With one-shot HSE06 on r2SCAN+rVV10 orbitals and geometries, we obtain for a free-standing (001) film of 10 cation layers cut from rutile (P42/mnm) TiO2 (2×2 cell, with 8 H2O taken up on each face per 84 Å² cell) (remark: not checked against measurements; sensitive to the arrangement of H; one-shot gaps come out too wide in this compound; the k-mesh can miss a band edge) an electron affinity (EA) based on the bulk conduction band edge, averaged over the top and bottom surfaces of 2.95 eV.

Calculations on a slab model of the monoclinic HfO2 (010) surface (P21/c, free-standing, 3 cation layers) (zero adsorbate coverage) with r2SCAN+rVV10 (remark: not checked against measurements; it may have no barrier to the lower form; only metastable; the k-mesh can miss a band edge) yield an electron affinity (EA) based on the bulk conduction band edge, averaged over the top and bottom surfaces of 3.62 eV.

With one-shot HSE06 on r2SCAN+rVV10 orbitals and geometries, we obtain for a slab model of the monoclinic Hf0.5Zr0.5O2 (011) surface (P21/c, free-standing, 10 cation layers) (Hf and Zr ordered on alternating planes, unpassivated) (remark: not checked against measurements; the k-mesh can miss a band edge) an electron affinity (EA) based on the bulk conduction band edge, averaged over the top and bottom surfaces of 1.60 eV.

With r2SCAN+rVV10, we obtain for a free-standing (001) slab of polar orthorhombic (Pca21) ZrO2 with 6 cation layers (c as the polar axis, uptake of 4 H2O per surface plus transfer of 1 H⁺ from the positive to the negative surface, cell area 27 Å²) (remark: not checked against measurements; some molecules are loosely bound and turn easily; sensitive to the arrangement of H; the k-mesh can miss a band edge) an Eea relative to the bulk conduction-band edge (positively polarised face) of 2.17 eV and a bulk-referenced electron affinity (negative polarization face) of 2.39 eV.

With r2SCAN+rVV10, we obtain for an unsupported orthorhombic SnO2(110) film (α-PbO2 type, Pbcn, 4 cation layers) (Miller indices referred to a 4.7 × 5.7 × 5.2 Å cell, clean surface) (remark: not checked against measurements; the k-mesh can miss a band edge) an electron affinity (EA) based on the bulk conduction band edge, averaged over the top and bottom surfaces of 5.81 eV.